First-principles data

Q: What does r2SCAN shifted to the HSE06 gap give for PaMo6S8 (R-3)?
A: The refractive index extrapolated to infinite wavelength is 3.72, the high-frequency relative permittivity is 13.8, the refractive index at 589 nm is 4.64, the long-wavelength birefringence is 0.197, the birefringence (λ = 589 nm) is 0.425 and the photon energy at which the direct absorption coefficient reaches 1 μm⁻¹ is 1.70 eV.

Q: What does r2SCAN shifted to the HSE06 gap give for Ca2TiSn2O8 (C2/m)?
A: The refractive index extrapolated to infinite wavelength is 1.92, the high-frequency relative permittivity is 3.69, the refractive index at 589 nm is 1.96, the long-wavelength birefringence is 0.091, the birefringence (λ = 589 nm) is 0.106 and the Abbe number is 30.

Task: estimate the r2SCAN shifted to the HSE06 gap result for Cs4PuF7 (C2/m).
Answer: refractive index extrapolated to infinite wavelength 1.47, high-frequency relative permittivity 2.16, refractive index at 589 nm 1.48, long-wavelength birefringence 0.014, birefringence (λ = 589 nm) 0.013 and Abbe number 63

Q: What does r2SCAN+rVV10 shifted to the HSE06 gap give for PaO2Cl (Cmcm)?
A: The refractive index extrapolated to infinite wavelength is 2.01, the high-frequency relative permittivity is 4.05, the refractive index at 589 nm is 2.07, the long-wavelength birefringence is 0.103, the birefringence (λ = 589 nm) is 0.114 and the Abbe number is 26.

Task: estimate the r2SCAN+rVV10 shifted to the HSE06 gap result for Y2Se2S (Immm).
Answer: refractive index extrapolated to infinite wavelength 2.49, high-frequency relative permittivity 6.19, refractive index at 589 nm 2.71, long-wavelength birefringence 0.070, birefringence (λ = 589 nm) 0.119 and photon energy at which the direct absorption coefficient reaches 1 μm⁻¹ 2.52 eV

Task: estimate the r2SCAN+rVV10 shifted to the HSE06 gap result for Na3AlBr6 (Cmc21).
Answer: refractive index extrapolated to infinite wavelength 1.70, high-frequency relative permittivity 2.88, refractive index at 589 nm 1.73, long-wavelength birefringence 0.009, birefringence (λ = 589 nm) 0.010 and Abbe number 34

Q: What does r2SCAN shifted to the HSE06 gap with spin–orbit coupling give for Fr2NaBiI6 (Fm-3m)?
A: The refractive index extrapolated to infinite wavelength is 2.17, the high-frequency relative permittivity is 4.70, the refractive index at 589 nm is 2.45, the photon energy at which the direct absorption coefficient reaches 1 μm⁻¹ is 2.40 eV, the computed energy difference ΔE (absorption onset minus band gap) is 0.07 eV and the photon energy at which the direct absorption coefficient reaches 10 μm⁻¹ is 2.61 eV.

Task: estimate the r2SCAN shifted to the HSE06 gap result for Mn2ZrS4 (P4122).
Answer: refractive index extrapolated to infinite wavelength 2.74, high-frequency relative permittivity 7.50, refractive index at 589 nm 3.18, long-wavelength birefringence 0.014, birefringence (λ = 589 nm) 0.035 and photon energy at which the direct absorption coefficient reaches 1 μm⁻¹ 1.72 eV

Task: estimate the r2SCAN shifted to the HSE06 gap result for Pd2Sc2O7 (Fd-3m).
Answer: refractive index extrapolated to infinite wavelength 2.70, high-frequency relative permittivity 7.30, refractive index at 589 nm 2.93, Abbe number 9.1, photon energy at which the direct absorption coefficient reaches 1 μm⁻¹ 3.08 eV and computed energy difference ΔE (absorption onset minus band gap) 0.01 eV

Task: estimate the r2SCAN+rVV10 shifted to the HSE06 gap result for Tl2CaBr4 (Pbam).
Answer: refractive index extrapolated to infinite wavelength 2.01, high-frequency relative permittivity 4.05, refractive index at 589 nm 2.09, long-wavelength birefringence 0.082, birefringence (λ = 589 nm) 0.096 and Abbe number 19

Task: estimate the r2SCAN shifted to the HSE06 gap result for Li2PaTaO6 (P21/c).
Answer: refractive index extrapolated to infinite wavelength 2.04, high-frequency relative permittivity 4.17, refractive index at 589 nm 2.09, long-wavelength birefringence 0.027, birefringence (λ = 589 nm) 0.030 and Abbe number 32

Q: What does r2SCAN+rVV10 shifted to the HSE06 gap give for C12H8CoN4O2 (P21/c)?
A: The refractive index extrapolated to infinite wavelength is 1.84, the high-frequency relative permittivity is 3.38, the refractive index at 589 nm is 1.91, the long-wavelength birefringence is 0.298, the birefringence (λ = 589 nm) is 0.327 and the Abbe number is 14.

Q: What does r2SCAN+rVV10 shifted to the HSE06 gap give for ZrP2Se7 (Fddd)?
A: The refractive index extrapolated to infinite wavelength is 2.72, the high-frequency relative permittivity is 7.40, the refractive index at 589 nm is 3.19, the long-wavelength birefringence is 0.290, the birefringence (λ = 589 nm) is 0.305 and the photon energy at which the direct absorption coefficient reaches 1 μm⁻¹ is 1.97 eV.

Task: estimate the r2SCAN+rVV10 shifted to the HSE06 gap result for RuBr4 (Cmmm).
Answer: refractive index extrapolated to infinite wavelength 2.86, high-frequency relative permittivity 8.17, refractive index at 589 nm 2.84, long-wavelength birefringence 0.661, birefringence (λ = 589 nm) 0.678 and photon energy at which the direct absorption coefficient reaches 1 μm⁻¹ 1.59 eV

Task: estimate the r2SCAN+rVV10 shifted to the HSE06 gap result for Cs3Rb2NaBr6 (C2/m).
Answer: refractive index extrapolated to infinite wavelength 1.63, high-frequency relative permittivity 2.66, refractive index at 589 nm 1.66, long-wavelength birefringence 0.004, birefringence (λ = 589 nm) 0.004 and Abbe number 37

Task: estimate the r2SCAN shifted to the HSE06 gap result for BaYb(CN2)Cl2 (Cm).
Answer: refractive index extrapolated to infinite wavelength 1.85, high-frequency relative permittivity 3.43, refractive index at 589 nm 1.92, long-wavelength birefringence 0.210, birefringence (λ = 589 nm) 0.224 and Abbe number 12